First-principles data

Task: estimate the r²SCAN+rVV10 result for S-site H in B1 PbS.
Answer: QTAIM charge of the H atom with the defect in the +1 charge state -0.45 e